{"formula": "MgCd2Zn3O6", "sg": "Cm", "case": "+3% [001] uniaxial strain", "xc": "GGA-PBEsol", "ΔE vs. the undeformed cell [meV/atom]": 2.939, "uniaxial stress σ (positive in tension) [GPa]": 2.531}